compound	space group	system	method	remark	result
AuAgIn3	C2, monoclinic	-	DFT (PBEsol)	doubtful	density of states within about 0.2 eV of the Fermi level 0.368 states/eV per atom
Fe2CoNiB2	Fmm2, orthorhombic	biaxial ε∥ = +2.25%, (001) plane	RPBE	-	density of states within about 0.2 eV of the Fermi level 0.961 states/eV per atom; spin polarisation near the Fermi level -39.33 %; largest spin moment on one atom 1.758 μB
RuAl	P-6m2, hexagonal	fixed CoAl cell	revPBE	-	density of states within about 0.2 eV of the Fermi level 0.527 states/eV per atom; mean Fermi velocity 6.170 10⁵ m/s
hcp Cd	P63/mmc	-	DFT-LDA	-	density of states within about 0.2 eV of the Fermi level 0.203 states/eV per atom; mean Fermi velocity 14.85 10⁵ m/s
ZnZr2NiIn	Cmmm, orthorhombic	at 10 gigapascals	DFT (PBE)	-	density of states within about 0.2 eV of the Fermi level 0.554 states/eV per atom
Hf4PtZn	C2/m, monoclinic	-	DFT (PBE)	-	density of states within about 0.2 eV of the Fermi level 0.642 states/eV per atom; shear modulus (Hill average) 56.10 GPa; Young's modulus (Hill average) 147.0 GPa; Poisson's ratio (Hill average) 0.310; longitudinal speed of sound in a polycrystal 3.861 km/s; transverse speed of sound in a polycrystal 2.025 km/s
GeBi2I2	R-3m, rhombohedral	biaxial ε∥ = +2.4%, (0001) plane	PBE+D3(BJ)	doubtful	density of states within about 0.2 eV of the Fermi level 0.044 states/eV per atom
HfZrC2	R-3m, rhombohedral	+1.5% shear deformation between [1-100] and [0001]	revPBE	-	density of states within about 0.2 eV of the Fermi level 0.147 states/eV per atom
NbMoPt6	P-6m2, hexagonal	-	DFT (PBEsol)	-	density of states within about 0.2 eV of the Fermi level 0.586 states/eV per atom
Ni2Cu5	C2/m, monoclinic	biaxial ε∥ = +3.6%, (001) plane	DFT (PBEsol)	-	density of states within about 0.2 eV of the Fermi level 0.548 states/eV per atom; energy relative to the unstrained cell 16.86 meV/atom; mean in-plane stress, positive in tension 5.838 GPa
PtO2	Fm-3m, cubic	-	DFT-LDA	-	density of states within about 0.2 eV of the Fermi level 0.539 states/eV per atom; mean Fermi velocity 4.875 10⁵ m/s
Sn7Si3	Imm2, orthorhombic	under biaxial strain of +2% in the (001) plane, other dimensions fixed	DFT (PBEsol)	-	density of states within about 0.2 eV of the Fermi level 0.519 states/eV per atom; energy relative to the unstrained cell 6.965 meV/atom; mean in-plane stress, positive in tension 2.227 GPa